* LuScF6 (P2/m): DFT-PBE (remark: without LO-TO splitting) highest Γ-point phonon frequency 492 1/cm